H/Si(110), reaction GeH3SiH3(g) + H* → SiH3* + GeH4(g) (exchange with a surface group; the molecule's Si atom gives one of its own H atoms to the leaving group, and takes the surface's) at a surface Si atom, in-plane supercell area of 1.25 nm² / r²SCAN+rVV10 / Si-Si distance at the transition state (a bond that the reaction forms) 3.26 Å / TS bond length of the new Si-H bond 2.35 Å / TS bond length of the new H-Ge bond 1.69 Å / saddle-point distance R(Si···Ge) of the bond broken in the reaction 2.86 Å / Si-H distance at the transition state (a bond that the reaction breaks, shorter of two) 1.51 Å / Si-H distance at the transition state (a bond that the reaction breaks, longer of two) 1.66 Å